DFT-PBE run on monoclinic Sc₅InN₆ [C2/m, no. 12], (001) biaxial strain, ε = -1.6% finished: E(ε) − E(0) = 8.056 meV per atom, average in-plane normal stress (+ tensile, − compressive) = -6.898 GPa
MACE-MPA-0 (machine-learned potential) run on ZnWO4 [P2/c], -0.75% uniaxial strain along [100] finished: E(ε) − E(0) = 0.286 meV per atom, σ_uniaxial (tensile > 0) = -1.048 GPa
DFT (r2SCAN) run on carbon (C), freestanding sheet, biaxial strain ε∥ = -1.2% finished: E(ε) − E(0) = 10.65 meV per atom, mean in-plane 2D stress (positive = tensile) = -5.468 N/m
DFT-PBEsol run on rhombohedral ordered Mg₀.₅Zn₀.₅O [R3m, no. 160], (0001) biaxial strain, ε = -1.6% finished: E(ε) − E(0) = 5.141 meV per atom, average in-plane normal stress (+ tensile, − compressive) = -4.210 GPa
MACE-MPA-0 (machine-learned potential) run on TiTaCo2Si2 [Pmn21], +1% uniaxial strain along [001] finished: E(ε) − E(0) = 1.012 meV per atom, σ_uniaxial (tensile > 0) = 2.460 GPa
SevenNet-l3i5 (machine-learned potential) run on orthorhombic Ti₃Ni₃Ga₂B [Amm2, no. 38], (001) biaxial strain, ε = +1% (remark: doubtful: it relaxed to a cell whose proportions differ from the given one's by over 8%) finished: E(ε) − E(0) = 1.296 meV per atom, average in-plane normal stress (+ tensile, − compressive) = 1.561 GPa
MACE-MPA-0 (machine-learned potential) run on cubic erbium metal (Er) [Fm3̄m, no. 225], uniaxial strain ε = +0.8% along [001] finished: E(ε) − E(0) = 0.273 meV per atom, σ_uniaxial (tensile > 0) = 0.353 GPa
Stillinger-Weber (force field) run on WSe2, sheet, +1% biaxial strain in its plane finished: E(ε) − E(0) = 2.969 meV per atom, mean in-plane 2D stress (positive = tensile) = 1.494 N/m